Calculations on monoclinic SnGeSi4 (space group No. 10) with HSE yield a calculated bandgap of 0.59 eV. Calculations on monoclinic Mo2V2C3 (space group No. 12) with r²SCAN yield a mean atomic volume of 10.8 Å³/atom. With HSE, we obtain for zincblende GaSb (space group No. 216) a calculated smallest direct band-gap energy E_g,dir of 0.88 eV. Experimentally, it has a band gap of 0.68 eV (zinc-blende, direct). Calculations on KNaAl2Sb8 (space group Pmn21) (temperature: 600, carriers: electrons, doping: 19) with AMSET, without screening, in r²SCAN with spin-orbit coupling yield a thermoelectric power from AMSET for 10¹⁹ electrons/cm³ at 600 K of -327 μV K⁻¹. With r²SCAN+U, we obtain for orthorhombic Fe2Li4TeO8 (space group No. 55) a maximum atomic magnetic moment μ_max of 3.86 μ_B, a μ_0M of 0.00 T and a min(E_non-FM) − E_FM of -31 meV per magnetic atom. Calculations on a (112)-oriented surface of orthorhombic AlAsO4 (space group No. 63) with r²SCAN yield a γ_surf of 0.61 J m-2. With PBE0, we obtain for Cs2Er2WO4(AsO4)2 (space group P212121) (remark: 4f levels left out) a calculated bandgap of 6.81 eV. With r²SCAN, we obtain for monoclinic Al6SrBa2Si2O16 (space group No. 5) an E_f of -3.27 eV atom⁻¹. With r²SCAN, we obtain for Ca2Sn3O8 (space group C2/m) a magnetic moment of 0.00 μB per atom. Calculations on triclinic AgCa2O3 (space group No. 2) with r²SCAN yield an ε_s of 19.0. Calculations on Ta3CrFe4Sb4 (space group P-43m) with r²SCAN yield an E_f of -0.07 eV atom⁻¹. Calculations on a (110)-oriented surface of monoclinic Zn5Cd3Br16 (space group No. 5) with r²SCAN yield a γ_surf of 0.15 J m-2. With r²SCAN+rVV10, we obtain for tetragonal Sr4As2O (space group No. 139) a density of 4.52 g/cm³, an energy relative to the most stable decomposition products of -44 meV per atom and a crystal binding energy relative to isolated atoms of 4.27 eV atom⁻¹. With GGA-PBEsol, we obtain for a (110)-oriented surface of tetragonal GaIn8Ag3 (space group No. 89) a γ_surf of 0.57 J m-2. Calculations on LiMg2Si4As7 (space group P21) with DFT-LDA yield a modulus of rigidity (G) of 28 GPa and an elastic modulus of 73 GPa. Calculations on Pr4BiPdSe3 (space group Amm2) with r²SCAN+rVV10 yield an energy width of the hyperbolic regime of 0.00 eV, a C* value in CIELAB colour space of 2, a L* of 63, an a* (CIE 1976 L*a*b*) of 1, a b* value of -2 and a minimum principal-axis plasma energy ħω_p,min of 2.76 eV.